DFT results

Crystal; Case; Method; Remark; Result
indium zinc oxide (amorphous, 1 In per 3 Zn); "O atom (bonded to 3 In; 3.46 Å from the defect) at an O vacancy (charge 0; the missing O was bonded to 3 In and 1 Zn; nearest metals In at 1.8 Å, In at 2.0 Å, Zn at 2.5 Å, In at 2.7 Å and In at 3.5 Å)"; r2SCAN; "such values missed their lab check; a learned potential made the glass; it may ionize in a larger cell"; "electric quadrupole coupling constant C_Q of the O-17 nucleus 4.65 MHz; EFG tensor asymmetry 0.21"
a-InGaZnO₄ (cooling rate 3 K/ps); "O atom (bonded to 1 In, 1 Ga and 1 Zn; 3.29 Å from the defect) at an O vacancy (charge 0; the missing O was bonded to 1 In, 1 Ga and 1 Zn; nearest metals Ga at 1.6 Å, Zn at 1.6 Å, In at 1.9 Å, Ga at 3.5 Å and Ga at 3.6 Å)"; LAK on r²SCAN geometries; "such values missed their lab check; a learned potential made the glass"; electric quadrupole coupling constant C_Q of the O-17 nucleus 4.72 MHz
gallium zinc oxide (amorphous, 1 Ga per 2 Zn); "O atom (bonded to 4 Zn; 3.06 Å from the defect) at interstitial H (charge +1; as a hydroxyl; nearest metals Ga at 2.4 Å, Zn at 2.5 Å, Zn at 2.5 Å, Zn at 2.7 Å and Zn at 2.7 Å)"; LAK on r²SCAN geometries; "such values missed their lab check; a learned potential made the glass; includes a lasting rearrangement of the glass"; electric quadrupole coupling constant C_Q of the O-17 nucleus -1.52 MHz
amorphous phase of In-Ga-Zn-O with 3:2:1 cation stoichiometry; "O atom (bonded to 3 In; 1.57 Å from the defect) at interstitial H (charge -1; as a hydroxyl; nearest metals Ga at 2.3 Å, In at 2.5 Å, Ga at 2.5 Å, In at 2.6 Å and In at 2.9 Å)"; HSE06 on r²SCAN geometries; "such values missed their lab check; a learned potential made the glass; metals trap two of the electrons, and in HSE06 such forms are almost never as stable as charge +1; includes a lasting rearrangement of the glass"; electric quadrupole coupling constant C_Q of the O-17 nucleus 4.14 MHz
indium zinc oxide (amorphous, 1 In per 1 Zn); "O atom (bonded to 2 In and 2 Zn; 3.67 Å from the defect) at interstitial H (charge -1; as H on metal; nearest metals Zn at 1.6 Å, Zn at 1.7 Å, In at 3.3 Å, Zn at 3.5 Å and In at 3.6 Å)"; HSE06 on r²SCAN geometries; "such values missed their lab check; a learned potential made the glass; usually not the lowest form at this charge"; electric quadrupole coupling constant C_Q of the O-17 nucleus -1.46 MHz
amorphous In-Ga-Zn oxide (In:Ga:Zn = 4:1:1); "O atom (bonded to 2 In, 1 Ga and 1 Zn; 3.74 Å from the defect) at interstitial H (charge +1; as a hydroxyl; nearest metals In at 2.4 Å, In at 2.6 Å, In at 2.7 Å, Ga at 2.8 Å and Ga at 2.8 Å)"; HSE06 on r²SCAN geometries; "such values missed their lab check; a learned potential made the glass; includes a lasting rearrangement of the glass"; electric quadrupole coupling constant C_Q of the O-17 nucleus 3.83 MHz
amorphous In-Ga oxide (In:Ga = 1:5); O atom (bonded to 2 In and 1 Ga at 1.84 to 2.18 Å), defect-free, quenched sample 4; r²SCAN with semicore states; "such values missed their lab check; a learned potential made the glass"; electric quadrupole coupling constant C_Q of the O-17 nucleus 5.72 MHz
indium zinc oxide (amorphous, 5 In per 1 Zn); O atom (bonded to 4 In at 2.11 to 2.36 Å), defect-free, quenched sample 3; r²SCAN with semicore states; "such values missed their lab check; a learned potential made the glass"; electric quadrupole coupling constant C_Q of the O-17 nucleus 1.94 MHz
amorphous phase of In-Ga-Zn-O with 2:1:1 cation stoichiometry; "O atom (bonded to 1 In, 1 Ga and 1 Zn; 3.95 Å from the defect) at interstitial H (charge +1; as a hydroxyl; nearest metals Ga at 2.3 Å, In at 2.6 Å, In at 2.8 Å, Ga at 3.1 Å and In at 3.2 Å)"; r2SCAN; "such values missed their lab check; a learned potential made the glass; includes a lasting rearrangement of the glass"; "electric quadrupole coupling constant C_Q of the O-17 nucleus 5.89 MHz; EFG tensor asymmetry 0.07"
amorphous phase of In-Ga-Zn-O with 5:1:6 cation stoichiometry; "O atom (bonded to 2 In and 2 Zn; 3.01 Å from the defect) at an O vacancy (charge 0; the missing O was bonded to 4 Zn; nearest metals Zn at 1.6 Å, Zn at 1.6 Å, Zn at 1.7 Å, Zn at 2.1 Å and Ga at 3.5 Å)"; LAK on r²SCAN geometries; "such values missed their lab check; a learned potential made the glass"; electric quadrupole coupling constant C_Q of the O-17 nucleus 3.81 MHz
indium gallium oxide (amorphous, 3 In per 1 Ga); O atom (bonded to 3 In at 2.01 to 2.05 Å), defect-free, quenched sample 5; r²SCAN with semicore states; "such values missed their lab check; a learned potential made the glass"; electric quadrupole coupling constant C_Q of the O-17 nucleus 4.99 MHz
amorphous In-Zn oxide (In:Zn = 1:5); O atom (bonded to 2 In and 2 Zn at 1.90 to 2.18 Å), defect-free, quenched sample 5; r²SCAN with semicore states; "such values missed their lab check; a learned potential made the glass"; electric quadrupole coupling constant C_Q of the O-17 nucleus -2.54 MHz